DFT results

We ran PET-OMAD-S (machine-learned potential) on Rh2Al3 [Fddd] and found that its relative total energy (I4/mmm phase taken as zero) is 53.01 meV/atom.

When Ag4SeF2 [P21/m] is calculated with MS-B86bl (remark: doubtful: it includes the strain energy of another functional's geometry), the relative total energy (I4/mmm phase taken as zero) is -36.58 meV/atom.

We ran PET-OMat-S (machine-learned potential) on PuGa [Pm-3m] and found that its relative total energy (I4/mmm phase taken as zero) is 54.53 meV/atom.

When hcp indium is calculated with PET-OMAD-S (machine-learned potential) (remark: doubtful), the relative total energy (I4/mmm phase taken as zero) is 10.58 meV/atom.

When AgCu8 [C2/m] is calculated with r2SCAN meta-GGA, the relative total energy (I4/mmm phase taken as zero) is 4.99 meV/atom.

We ran RPA@r²SCAN on mercury(I) fluoride [F-43m] and found that its relative total energy (I4/mmm phase taken as zero) is 530.0 meV/atom.

We ran SCAN on Ir3Au [P4/mmm] (remark: doubtful: it includes the strain energy of another functional's geometry) and found that its relative total energy (I4/mmm phase taken as zero) is -173.2 meV/atom.

We ran r²SCAN-L on CaNi2Sb2 [C2/m] (remark: doubtful: it includes the strain energy of another functional's geometry) and found that its relative total energy (I4/mmm phase taken as zero) is -13.95 meV/atom.

We ran MACE-MPA-0 (machine-learned potential) on calcium peroxide [Fm-3m] and found that its relative total energy (I4/mmm phase taken as zero) is 401.1 meV/atom.

When Ag2Cu5 [I4/mmm] (started as Immm) is calculated with SevenNet-l3i5 (machine-learned potential), the relative total energy (I4/mmm phase taken as zero) is 0.00 meV/atom.

When CrFe2Ru [I-4m2] is calculated with BEEF-vdW (remark: doubtful: it includes the strain energy of another functional's geometry), the relative total energy (I4/mmm phase taken as zero) is 18.48 meV/atom.

We ran MACE-MPA-0 (machine-learned potential) on Ni2AgPb [I4/mmm] and found that its relative total energy (I4/mmm phase taken as zero) is 0.00 meV/atom.